Computed values

[PBE0-D3(BJ)//ωB97X-D3(BJ)] electron-induced dipolar dissociation (DD) of an isolated GaS molecule into Ga⁺ and S⁻ (remark: not checked against measurements): thermochemical threshold at 0 K = 7.58 eV
[PBE0-D3(BJ)//ωB97X-D3(BJ)] gas-phase DEA reaction SiOF(OH) + e⁻ → SiO(OH) + F⁻ (remark: not checked against measurements): thermochemical threshold at 0 K = 2.87 eV
[CCSD(T)//ωB97X-D3(BJ)] gas-phase DEA reaction GaH₃(CO) + e⁻ → GaH₂(CO) + H⁻ (remark: not checked against measurements): thermochemical threshold at 0 K = 2.58 eV
[ωB97M-V//ωB97X-D3(BJ)] electron-attachment-induced fragmentation of gaseous Rh(SiH₃) into SiH₃⁻ and a neutral rhodium atom (remark: not checked against measurements; a ground state's spin is unsure; an atom's spin-orbit lowering may be too small): thermochemical threshold at 0 K = 1.47 eV